DFT results

[r2SCAN meta-GGA] BaYCuSe3 [P21/m]: r²SCAN energy gap without spin-orbit interaction = 0.86 eV
[r2SCAN+U+rVV10] Cl8Fe2NaTl [C2/m, monoclinic]: net magnetic moment μ = 0.00 Bohr magnetons per atom